Within PBE, the (100) surface of HfZrN2 (space group Pmmn) (6.3 Å film) is found to have a DOS within ~0.2 eV of E<sub>F</sub> of 0.626 states/eV per atom.